amorphous InGaZnO4 (cooled at 270 K/ps), Ga atom (bonded to 4 O; 3.50 Å from the defect) at interstitial H (charge -1; as a hydroxyl; nearest metals In at 2.5 Å, In at 2.5 Å, In at 2.8 Å, Zn at 2.8 Å and In at 3.0 Å); HSE06 on r2SCAN geometries (remark: such values missed their lab check; a learned potential made the glass; metals trap two of the electrons, and in HSE06 such forms are almost never as stable as charge +1); ⁷¹Ga quadrupolar coupling constant C_Q 28.8 MHz